{"formula": "Hf-doped wurtzite AlN with Hf on 6.25% of cation sites and charge-compensating vacancies on 2.08% of cation sites", "case": "(0001) film at -2% biaxial strain, one quasi-random Al44Hf3N48 cell", "xc": "LDA", "remark": "not checked against measurements", "a-axis lattice parameter [angstrom]": 3.060, "lattice constant c [angstrom]": 5.031}